Calculated properties

Within r2SCAN, CoTi3S6 (P-31c, #163) is found to have a bulk modulus K of 71 GPa.

Within r2SCAN+rVV10, ZnSn2Se4 (C2, #5) is found to have a bulk modulus K of 31 GPa.

Ti3WGa2 (P4/mmm, #123) was studied in r2SCAN, where its bulk modulus K equals 147 GPa.

Within r2SCAN, Hf3Zr3AlSb2 (P-62m, #189) is found to have a bulk modulus K of 117 GPa.

Within r2SCAN, CaRu2C2 (I4/mmm, #139) is found to have a bulk modulus K of 117 GPa.

Within r2SCAN+rVV10, BiIn2S4 (P4/nnc, #126) is found to have a bulk modulus K of 23 GPa.

Nb2Mn3Ga (C2, #5) was studied in r2SCAN, where its bulk modulus K equals 122 GPa.

K3NiO2 (P41212) was studied in r2SCAN, where its bulk modulus K equals 27 GPa.

potassium chromium trifluoride (KCrF3) (P4/mmm, #123) was studied in r2SCAN+U, where its bulk modulus K equals 70 GPa.

Within r2SCAN, TbAu2In (Fm-3m) is found to have a bulk modulus K of 103 GPa.

MgNiZn (Imma, #74) was studied in r2SCAN, where its bulk modulus K equals 107 GPa.

Hf2AsSe2 (R-3m, #166) was studied in r2SCAN+rVV10, where its bulk modulus K equals 49 GPa.

Within r2SCAN, KVO2(SO4)·H2O (P212121, #19) is found to have a bulk modulus K of 32 GPa.

Ti2V3Mn (R-3m) was studied in r2SCAN, where its bulk modulus K equals 178 GPa.

Ti3TaN (Pm-3m, #221) was studied in r2SCAN, where its bulk modulus K equals 188 GPa.

Within r2SCAN, SrMgSn (P-62m, #189) is found to have a bulk modulus K of 39 GPa.